A La atom occupying a Hf lattice site in monoclinic HfO2 (P2_1/c, no. 14) (net spin moment: 2 μB for charge +1, 1 μB for charge 0) was studied in HSE06 + one-dimensional multiphonon theory (remark: the same atoms are lower as another defect; the host also self-traps holes; from an extrapolated curve; near or past the s-wave limit, so it only shows fast capture; such values missed their lab check badly, and real capture can be far faster), where its direct multiphonon-emission cross section for valence-band hole capture at room temperature, q = 0 equals 6.6e-16 cm², its direct multiphonon-emission cross section for valence-band hole capture at 150 K, q = 0 equals 1.1e-16 cm², its direct multiphonon-emission cross section for valence-band hole capture at 450 K, q = 0 equals 1.7e-15 cm², its direct multiphonon rate coefficient for hole capture at room temperature into the defect with initial charge q = 0 equals 4.4e-09 cm³/s and its E_a of the hole-capture cross-section σ_p(T) around 300 K (initial charge state q = 0) equals 0.07 eV.